CdZn3Te2Se2 in Amm2
functional: MACE-MPA-0 (machine-learned potential)
bulk modulus B: 46 GPa

Ta6Cd3Ag in Amm2
functional: PET-OMAD-S (machine-learned potential)
bulk modulus B: 136 GPa

LiYS2 in I-42d
functional: PET-OMat-S (machine-learned potential)
bulk modulus B: 32 GPa

MgSrRh4 in F-43m
functional: PBEsol
bulk modulus B: 144 GPa